First-principles data

Crystal; Space group; Theory; Density of states within about 0.2 eV of the Fermi energy [states/eV per atom]
HfTiMo2C4; C2/m; PBE+rVV10L; 0.332